DFT results

[r²SCAN] tetragonal Ba2CaAu (space group P4/mmm, No. 123): lattice parameter a = 4.040 Å, c = 10.47 Å
[LAK] TaRuAu (space group I4mm), (110) surface, 4.7 Å film (remark: doubtful: it includes the strain energy of another functional's geometry): γ_surf = 1.6 J/m^2